Calculated properties

AgAs4InSi2 (No. 82) by r²SCAN+rVV10 → V/N 23.3 Å^3/atom
NaCl-type scandium monoxide by r²SCAN → crystal density 4.61 g/cm^3, E_compound − E_competing phases 98 meV per atom, energy of cohesion 6.55 eV per atom, DOS at EF 0.45 per eV per atom
Ta3Al3C (Fd-3m), (331) surface by r²SCAN (remark: perhaps lowered by a distortion) → surface energy 2.31 J m⁻²
CuO3ScZn (No. 160) by r²SCAN → shear modulus μ 46 GPa, Young's modulus 126 GPa
Li2NiCoO4 (P2/m) by r²SCAN+U → crystal density 4.97 g/cm^3, E_compound − E_competing phases 10 meV per atom
Cd2Cs2O3 (No. 14) by r²SCANh → E_f -1.22 eV per atom
S16Ti15 (No. 8) by GGA-PBEsol → E_f -1.59 eV per atom
calcium manganite (CaMnO3) (No. 167) by r²SCAN+U → crystal density 4.61 g/cm^3, E_compound − E_competing phases 22 meV per atom
Bi2Cs4O5 (No. 2) by r²SCAN+rVV10 → K0 27 GPa
KMo14Se4 (No. 123) by r²SCAN → total magnetic moment per atom 0.00 μB per atom
Al2MgN4Si (No. 31), neutral nitrogen monovacancy by r²SCAN → change in net magnetic moment per vacancy 1 μ_B
(NH4)2CdW6(S2)6S2Cl12 (R-3) by HSE06+D3 → V/N 20.2 Å^3/atom
C3NbSc3 (No. 221) by r²SCAN → V/N 13.6 Å^3/atom
TaNiP (Pnma), (112) surface, no spin by r²SCAN → work function 4.61 eV
In5IrLa3 (No. 189) by r²SCAN → K0 65 GPa
Ba6O25Sr4V6 (No. 143) by HSE06 → calculated VBM–CBM gap 3.66 eV
AlC3Ti2W2 (No. 194) by r²SCAN → total magnetic moment per atom 0.00 μB per atom
CdGa4Pt4Si3 (No. 160) by revTPSS → E_f -0.45 eV per atom
epsilon-tricopper antimonide by GGA-PBEsol → total magnetic moment per atom 0.00 μB per atom
BiCu3S3 (P212121) by HSE06 → calculated VBM–CBM gap 1.71 eV; vs expt.: optical gap = 1.4 eV (direct forbidden Tauc fit, optical absorption)
BaSrCuGaO3Se (P4/nmm) by HSE06 → calculated VBM–CBM gap 1.41 eV
Mn2CrAl (Fm-3m) by r²SCAN → total magnetic moment per atom 1.09 μB per atom
CaGa2Sb2 (No. 166) by r²SCAN+rVV10 → ΔE for the lowest-energy site swap of two unlike atoms 1.58 eV
Ba5I2O9Ru2 (No. 186) by r²SCAN+rVV10 → K0 37 GPa